Computed values

Compound & Symmetry & Method & Result \\
\hline
monoclinic NaNi(CO$_{3}$)(SO$_{4}$) & P2$_{1}$, no. 4 & r2SCAN+U & Neel temperature 15 K; mean field temperature 40 K; Curie Weiss temperature -23 K; magnon bandwidth 26 meV; fastest magnon speed 16 km/s \\
monoclinic Ca$_{2}$ZnFeSi$_{4}$O$_{12}$ & C2, no. 5 & r2SCAN+U & Neel temperature 1.6 K; mean field temperature 2.4 K; Curie Weiss temperature -1.9 K; magnon bandwidth 0.34 meV; fastest magnon speed 0.21 km/s; slowest magnon speed 0.07 km/s \\